[AM05] Al3Ga2P2As3 in #160 (remark: doubtful: it includes the strain energy of another functional's geometry): formation enthalpy = -0.40 eV per atom